Simulation summary

According to r2SCAN+D3(BJ), a 2D slab of rhombohedral SnS2 in R-3m, no. 166 (N = 2 layers) has an ionization potential of 7.08 eV. When SnS2 (P-3m1) is measured, the ionisation energy is 6.44 eV (single crystal, 300 K, slight surface contamination, possible band bending, XPS).

According to HISS+SOC, a 2D slab of monoclinic ordered MoS0.6Se1.4 in Cm, no. 8 (N = 2 layers) (remark: doubtful) has an ionization potential of 5.89 eV.

At the LDA level, a 2D slab of monoclinic MoO2Cl2 in Cc, no. 9 (1-layer) shows an ionization potential of 7.90 eV.

At the PBEsol level, a (101)-oriented tetragonal ScCuOS surface in P4/nmm, no. 129 (9.9 Å thick film) shows an ionization potential of 4.47 eV.